* ZnTe (zinc telluride) [F-43m], Sc_Zn, substitution level 1/16: r2SCAN+rVV10 substitution energy -0.16 eV
* intermetallic ZrFeNi₄ [F-43m], Pt_Ni, substitution level 1/16: DFT-HSE06 (remark: doubtful: it includes the strain energy of another functional's geometry) substitution energy -1.00 eV
* KScS₂ (potassium scandium sulfide) [R-3m], As_S, substitution level 1/14: DFT-r2SCAN substitution energy 3.51 eV
* intermetallic HfVMn₄ [F-43m], Ta_Hf, substitution level 1/4: DFT-r2SCAN (remark: doubtful) substitution energy 0.23 eV
* Ba₂Pd₅B₄ (barium palladium boride) [C2/m], Al_B (9-fold site), substitution level 1/12: DFT-r2SCAN substitution energy 0.87 eV
* BaIrGa6 [P4/mmm], K substituting for Ba, 1 in 4: vdW-DF2 (remark: doubtful: it includes the strain energy of another functional's geometry) substitution energy 1.18 eV
* intermetallic Ca₃HfPd₄ [P4/mmm], Zr_Hf, substitution level 1/4: PET-OMat-S (machine-learned potential) substitution energy 0.11 eV
* intermetallic V₂Ru₃Ir₃ [P-6m2], Cu_Ir, substitution level 1/9: r2SCAN+SOC (remark: doubtful: it includes the strain energy of another functional's geometry) substitution energy 1.10 eV
* Y₈P₃Te₄Se [R-3m], Lu_Y (next to 3 P and 3 Te), substitution level 1/16: r2SCAN+SOC (remark: doubtful: it includes the strain energy of another functional's geometry) substitution energy 0.39 eV
* Mg2In9Sn [P4/mmm], Ca substituting for Mg, 1 in 4: optPBE-vdW (remark: doubtful: it includes the strain energy of another functional's geometry) substitution energy -1.12 eV
* intermetallic Ti₂In₅ [P4/mbm], Mn_Ti, substitution level 1/8: PET-OMat-S (machine-learned potential) substitution energy 1.03 eV
* face-centered cubic Rh, Zr_Rh, substitution level 1/27: DFT-HSE06 (remark: doubtful: it includes the strain energy of another functional's geometry) substitution energy -3.01 eV
* ordered AlAs₀.₅Sb₀.₅ [Cm], Bi_Sb (site 1 of 3), substitution level 1/8: TM (remark: doubtful: it includes the strain energy of another functional's geometry) substitution energy 0.52 eV
* C15 Cr₂Ta, Mo_Cr, substitution level 1/16: DFT-PBEsol substitution energy 0.43 eV
* Zn₅Cd₃S₅Se₃ [Pm], I_Se (next to 3 Cd and 1 Zn), substitution level 1/6: MACE-MPA-0 (machine-learned potential) substitution energy 0.73 eV
* diamond (C), Se_C, substitution level 1/54: WC substitution energy 13.87 eV
* HgCd₂Se₂Te [Imm2], As_Te, substitution level 1/5: DFT-PBEsol substitution energy 1.22 eV
* IrSF [R3m], Sb substituting for S, 1 in 16: r2SCAN+rVV10 substitution energy 1.77 eV
* Cu3Au-type InPt₃, Rh_In, substitution level 1/8: rMS-RPBEl (remark: doubtful: it includes the strain energy of another functional's geometry) substitution energy 2.09 eV
* Hf₄O (hafnium oxide) [C2/c], W_Hf (14-fold site), substitution level 1/24: DFT-PBEsol substitution energy 1.93 eV
* intermetallic Ag₆GaSn [P4/mmm], Pb_Ag (next to 8 Ag and 4 Ga), substitution level 1/24: r2SCAN+rVV10 (remark: doubtful: it includes the strain energy of another functional's geometry) substitution energy 0.79 eV
* Cd₃Mg₂Se₂Te₃ [Cm], Br_Te (site 2 of 3), substitution level 1/9: DFT (LDA) (remark: doubtful: it includes the strain energy of another functional's geometry) substitution energy 0.16 eV
* Co2AuSi4 [R-3m], Ga substituting for Si (10-fold site), 1 in 16: DFT-HSE06 substitution energy 0.83 eV
* orthorhombic CuGeO3 [Pmma], Zn substituting for Ge, 1 in 8: rVV10 (remark: not the ground state) substitution energy 1.76 eV